- NaTlSSe (space group I212121): HSE06 hybrid DFT computed minimum direct band gap 1.757 eV